DFT results

[hybrid DFT (HSE06)] NaAlSe2 (I4/mcm), (100) surface, 7.5 Å film: γ_surf = 0.12 J m-2